Computed values

Compound & System & Theory & Remark & Harmonic wavenumber [cm-1] \\
\hline
α-cristobalite SiO$_2$(101) slab bearing 4.9 single silanols (≡Si-OH) per square nanometer of surface & band of the Si-O stretch of OH bonded to Si (mixed with the bend of OH bonded to Si; motion of the slab's own bonds; the higher in wavenumber of 2 such; one mode per cell) at the reacting site after the step O-SiMe3* + MoO2Cl2 → O-MoO2Cl* + SiMe3Cl (earlier: SiMe3(NMe2) binds at O-H and loses NMe2 as HNMe2), simulation cell of 1.6 nm² & rev-vdW-DF2 & such values missed their lab check in r2SCAN+rVV10; the product may have lower forms & 961 \\